At the HISS level, the (101) surface plane of Tl2MnCl2Br4 [#139] (11.4 Å film) shows a calculated Eg of 1.38 eV.
According to rev-vdW-DF2, Bi4SeTe5 [P2/m] has an onset of the high-absorption region (α ≥ 10/μm) of 1.050 eV, a reflectivity at 589 nm of 73.28 %, a refractive index at a wavelength of 589 nm of 4.785, a refractive index at a wavelength of 193 nm of 1.745 and an extinction coefficient k at 193 nm of 1.112.